Computed values

## Ru4CuAl5 in P4/mmm
GGA-PBEsol results
volume: 13.1 Å³ per atom

## KRbTiF4Cl2 in Cm
PBE0 results
calculated band gap: 5.73 eV

## TlLa3C in Pm-3m, cubic
GGA-PBEsol results
bulk modulus: 61 GPa

## Mg2C3 (magnesium sesquicarbide) in C2/m, monoclinic, +2.4% uniaxial strain along [001]
r²SCAN+D4 results
volume: 10.8 Å³ per atom